Zn₂Ti₃O₈ (zinc titanium oxide) (#2) by r2SCAN meta-GGA => volume per atom 10.3 Å3/atom
CaV7O8 (C2/m) by r²SCAN+U => volume per atom 10.5 Å3/atom
Re₆C₃N (#187) by r2SCAN meta-GGA => volume per atom 11.1 Å3/atom
LuTiO₃ (lutetium titanium oxide) (#9) by r2SCAN meta-GGA => volume per atom 12.1 Å3/atom